1. the reaction CH3C(CH3)N* → CH3C(CH2)N* + H* on Ni(111): RPBE//rev-vdW-DF2 (remark: not checked against measurements) reaction energy (each species adsorbed separately) 0.39 eV
2. SiF2* -> SiF* + F* on IrSi(011) with Si termination, in the b < a < c setting: r²SCAN+rVV10//rev-vdW-DF2 (remark: not checked against measurements) reaction energy (each species adsorbed separately) 0.20 eV
3. clean Ru(0001), reaction C2H5S* → C2H4 + SH* at a full inhibitor layer of ethanethiol (bound by EtSH → C2H5S* + ½ H2; 6.3 per nm²), A = 1.57 nm² per cell: RPBE//r²SCAN+rVV10 (remark: r2SCAN+rVV10 missed its lab check on layers' densities and losses) reaction energy (to the adsorbed products) 0.80 eV, reaction energy (to the separated products) 0.47 eV, desorption energy of the gaseous product -0.33 eV
4. bare Cu(111), reaction AlMe2(OiPr) → AlMe(OiPr)* + Me* (AlMe2(OiPr) = isopropoxodimethylaluminium) at a full inhibitor layer of acetic acid (bound by AcOH → C2H3O2* + ½ H2; 6.7 per nm²), less one molecule per cell,, 1.48 nm² cell: optB88-vdW//r²SCAN+rVV10 (remark: not checked against measurements; the inhibitors move aside, over an unknown barrier) reaction energy (from the separated reactants to the adsorbed products) -2.01 eV
5. BH3* + Br* → BH2* + HBr* on Mo(321): optB88-vdW//rev-vdW-DF2 (remark: not checked against measurements) reaction energy (each species adsorbed separately) 2.12 eV
6. H–Si bond scission of SiH* to H* + Si* over the Si termination of tetragonal WSi2(112): optB88-vdW//rev-vdW-DF2 (remark: not checked against measurements) reaction energy (each species adsorbed separately) -0.35 eV
7. clean W(110), reaction [C2H6N]* + HfCp(OMe)3 → OMe* + [C2H6N]Hf(C5H5)(OMe)2 (HfCp(OMe)3 = (cyclopentadienyl)trimethoxohafnium) at a full inhibitor layer of bis(dimethylamino)dimethylsilane (bound by SiMe2(NMe2)2 → SiC4H12N* + C2H6N*; 1.3 per nm²), A = 1.48 nm² per cell: r²SCAN+rVV10 (remark: not checked against measurements) reaction energy (from the separated reactants to the separated products) 0.23 eV
8. dissociation of adsorbed MoNI into adsorbed MoI and N on Mo/N-terminated β-Mo2N(001): rev-vdW-DF2 (remark: this method puts whole depositions too far uphill) reaction energy (each species adsorbed separately) 0.48 eV
9. TiCl4* + H* reaction yielding TiCl3* + HCl* on the Si-terminated (021) face of TiSi2 in the C49 structure (axis convention a < c < b): rev-vdW-DF2 (remark: this method puts whole depositions too far uphill; the surface itself rearranges) reaction energy (each species adsorbed separately) 0.27 eV
10. reaction Ni(Me-amd)2* → Ni(CH3NC(CH3)NCH2)(Me-amd)* + H* on Al/Ni-terminated NiAl(110), Me-amd: N,N'-dimethylacetamidinate: RPBE//rev-vdW-DF2 (remark: this method puts whole depositions too far uphill) reaction energy (each species adsorbed separately) 0.88 eV
11. reaction Al(CH3CH(CH2)CH3)(MeCp)* → Al(MeCp)* + CH3CH(CH2)CH3* on Al/Sc-terminated Al3Sc(111): RPBE//rev-vdW-DF2 (remark: this method puts whole depositions too far uphill) reaction energy (each species adsorbed separately) -0.38 eV
12. SiHCH3* → CH3* + SiH* on Ni-terminated δ-Ni2Si(100) (b < a < c): rev-vdW-DF2 (remark: not checked against measurements) reaction energy (each species adsorbed separately) 0.46 eV